Simulation summary

We ran r2SCAN on a (113)-oriented surface of tetragonal Mg5SiSb (P4/mmm) and found that its E_vac − EF is 3.55 eV.
We ran r2SCAN on a (221)-oriented surface of orthorhombic DyMgB4 (Cmmm) and found that its E_vac − EF is 3.67 eV.
When a (110)-oriented surface of cubic CoAl2 (Fm-3m) (spin-paired calculation) is calculated with PBEsol, the E_vac − EF is 4.51 eV.
We ran r2SCAN on a (110)-oriented surface of tetragonal Mg4In (I4/m) and found that its E_vac − EF is 3.89 eV.